Y3HoN4 (space group Pm-3m) was studied in GGA-PBEsol, where its net moment equals 0.50 μB per atom. Within r²SCAN, Hf5TiCr2N8 (space group I4/mmm) is found to have a net moment of 0.38 μB per atom. RhCo(11-20) (space group R-3m) (5.3 Å thick film) was studied in GGA-PBE, where its net moment equals 1.45 μB per atom. Within GGA-PBEsol, beta-MnO2 (remark: not the ground state) is found to have a net moment of 0.99 μB per atom. A film with its surfaces parallel to the (0001) planes of Co (roughly 14 Å in thickness, outermost Co sites occupied by Ag) was studied in vdW-DF-C09, where its net moment equals 1.11 μB per atom. Within DFT-LDA, Cu2Sb-type MnAlGe(001) (space group P4/nmm) (17.5 Å thick film) is found to have a net moment of 0.61 μB per atom. Within r²SCAN, CoFe(001) (space group Cmme) (7.9 Å thick film) is found to have a net moment of 2.35 μB per atom. The (001) surface of Ni (space group Fm-3m) (5.3 Å film) was studied in GGA-PBEsol, where its net moment equals 0.71 μB per atom. Within HSEsol, TiMn2B6 (space group R-3m) is found to have a net moment of 0.67 μB per atom. When Fe (fcc, Fm-3m) is measured, the saturation moment per atom is 2.5 μB (film, metastable fcc, epitaxial, high-spin, lattice constant 3.65 A). austenite (Fe) was studied in GGA-PBE (remark: not the ground state), where its net moment equals 1.02 μB per atom. BaCo2As2 (space group I4/mmm) was studied in PW91, where its net moment equals 0.10 μB per atom. CaMn2Ge2(100) (space group I4/mmm) (3.9 Å thick film) was studied in GGA-PBE, where its net moment equals 1.29 μB per atom.